{"formula": "RbB3O5", "sg": "P2_12_12_1, no. 19", "xc": "r²SCAN", "bulk modulus [GPa]": 25}